Q: What does scalar-relativistic r2SCAN give for a free pair of neutral chromium and barium atoms (lowest electronic state found)?
A: The energy of the HOMO with the atoms 0.3 Å apart is -4.37 eV, the energy of the HOMO with the atoms 0.35 Å apart is -5.50 eV, the energy of the HOMO with the atoms 0.4 Å apart is -4.67 eV, the energy of the HOMO with the atoms 0.45 Å apart is -5.56 eV, the energy of the HOMO with the atoms 0.5 Å apart is -5.37 eV and the energy of the HOMO with the atoms 0.6 Å apart is -4.96 eV.

Task: estimate the scalar-relativistic r2SCAN result for a free pair of neutral potassium and platinum atoms (lowest electronic state found).
Answer: energy of the HOMO with the atoms 1.3 Å apart -3.45 eV, energy of the HOMO with the atoms 1.4 Å apart -3.47 eV, energy of the HOMO with the atoms 1.5 Å apart -3.54 eV, energy of the HOMO with the atoms 1.6 Å apart -3.66 eV, energy of the HOMO with the atoms 1.8 Å apart -3.98 eV and energy of the HOMO with the atoms 2 Å apart -4.28 eV

Task: estimate the scalar-relativistic r2SCAN result for a free pair of neutral potassium and copper atoms (lowest electronic state found).
Answer: energy of the HOMO with the atoms 0.5 Å apart -3.35 eV, energy of the HOMO with the atoms 0.6 Å apart -2.68 eV, energy of the HOMO with the atoms 0.7 Å apart -3.46 eV, energy of the HOMO with the atoms 0.8 Å apart -3.92 eV, energy of the HOMO with the atoms 0.9 Å apart -3.94 eV and energy of the HOMO with the atoms 1 Å apart -3.83 eV

Q: What does scalar-relativistic r2SCAN give for a free pair of neutral gallium and ruthenium atoms (lowest electronic state found)?
A: The energy of the HOMO with the atoms 2.2 Å apart is -4.31 eV.